clean In0.5Ga0.5As(110) surface, etch step *GaBr + HBr(g) → *GaBr-Br + H (on 1 As), where Br is shared with Ga (HBr splitting its H-Br bond; once the site has reacted with 1 HBr), 1.46 nm² cell; r2SCAN+rVV10 (remark: the alloy is an ordered stand-in; the molecule first splits at other atoms; the saddle covers only a later part of the step; charges from the smooth valence density); transition-state Bader charge summed over all atoms of the incoming gas: -0.78 e